* monoclinic CaV3O5 [P21/m, #11]: r²SCAN+U shifted to the HSE06 gap refractive index at a wavelength of 589 nm 1.46
* orthorhombic LaEu3V4O16 [C222, #21]: r2SCAN La 5d PDOS per atom integrated over occupied states 1.1, occupied La 5d band center relative to the valence band maximum -2.65 eV, La 4f PDOS per atom integrated over occupied states 0.2, occupied La 4f band center relative to the valence band maximum -1.70 eV, Eu 5d PDOS per atom integrated over occupied states 1.1, occupied Eu 5d band center relative to the valence band maximum -2.70 eV